Computed values

SCAN run on hcp Al (P6_3/mmc, no. 194) (remark: without LO-TO splitting) finished: highest-frequency Γ mode without LO–TO splitting = 313 1/cm
GGA-PBEsol run on Mg2CdZnO4 (P4/mmm, no. 123), at p = 6 GPa (remark: without LO-TO splitting) finished: highest-frequency Γ mode without LO–TO splitting = 597 1/cm